crystal; space group; case; theory; remark; result; lab value
chalcopyrite magnesium silicon arsenide; -; -; PBEsol; -; "onset of strong absorption (10 per μm) 2.154 eV; reflectance at 589 nm 40.54 %; refractive index at 589 nm 4.479; extinction coefficient at 589 nm 0.335; refractive index at 193 nm 1.270; extinction coefficient at 193 nm 2.525"; -
Nd2O3; P-3m1; -; PBEsol+SOC; -; net magnetic moment 1.2 μB per atom; -
Fr5BrClI3; P-1; P1 order with 42% unlike pairs; PET-MAD-S 1.6 (machine-learned potential); -; bulk modulus 9 GPa; -
MgBePb4S6; #8; -; PET-MAD-S 1.6 (machine-learned potential); -; formation energy -0.9 eV per atom; -
CaCuO2; #65; (010) plane strained biaxially by -1.5%; HISS; -; "energy relative to the unstrained cell 5.244 meV/atom; mean in-plane stress, positive in tension -4.931 GPa"; -
Pb5CdSe3Te3; #156; -; PBEsol; doubtful; mean electron effective mass 0.16 electron masses; -
Fe6Al2PN; #12; -; r2SCAN; -; volume 12 Å³ per atom; -
FeCoNi2; #25; -; MACE-MPA-0 (machine-learned potential); -; bulk modulus 192 GPa; -
C10H10Cl2HgN6O2; P-1; at 6 GPa; rVV10; -; lowest optical phonon at the zone centre (negative if imaginary) 24.41 cm⁻¹; -
TiVSn2S8; P2/m; +1% biaxial strain in the (001) plane; HSE06+D3(BJ); -; largest spin moment on one atom 1.063 μB; -
Cs3Na3Sb2; P3m1; on the lattice of Cs3Na3Bi2; HSE06; -; computed smallest direct gap 0.543 eV; -
ordered GaTe0.5S0.5; #164; -0.8% uniaxial strain parallel to [1-100]; MACE-MPA-0+D3(BJ) (machine-learned potential); -; volume 26 Å³ per atom; -
ordered Cs0.5K0.5TiO6I; #5; (001) in-plane biaxial strain of +2.4%, no out-of-plane cell relaxation; HSE06; -; "computed smallest direct gap 3.649 eV; energy relative to the unstrained cell 6.721 meV/atom; mean in-plane stress, positive in tension 2.852 GPa"; -
ScTiPbN; #164; -; PET-MAD-S 1.6 (machine-learned potential); -; volume 16 Å³ per atom; -
TaNb2Ni2Al7; Cm; +3% uniaxial strain along [010]; HSE06; -; density of states within about 0.4 eV of the Fermi level 0.380 states/eV per atom; -
PbHgSe2; I-42d; on the lattice of CdHgSe2; LDA; -; computed band gap 0.8 eV; -
LiInGa4Se8; P-42m; -; PBEsol; -; mean electron effective mass 0.12 electron masses; -
ThSnS3; #11; -; PBEsol; -; bulk modulus 56 GPa; -
Ir3Al; I4/mcm; -; MS-PBEl; -; volume 14 Å³ per atom; -
NbIrGa5; P4/mmm; on the lattice of ZrIrGa5; LDA; -; density of states within about 0.2 eV of the Fermi level 0.513 states/eV per atom; -
HfMo2N2; #71; -; PET-OMAD-S (machine-learned potential); -; lowest optical phonon at the zone centre (negative if imaginary) 89.15 cm⁻¹; -
Ni5ZnAl2; Cmmm; -; HSE06; -; computed band gap 0.0 eV; -
nickel titanium oxide (NiTiO3); #62; -; r2SCAN; -; "density 5.245 g/cm³; mean distance to the nearest neighbour 1.958 Å; lattice constant a 5.251 Å; lattice constant b 7.404 Å; lattice constant c 5.035 Å; mean distance from the Ni site to its 4 nearest neighbours 2.031 Å"; NiTiO3 (hexagonal, R-3): density = 5 g/cm³ (298 K)
PbHg5S6; #156; -; PBEsol; doubtful; volume 27 Å³ per atom; -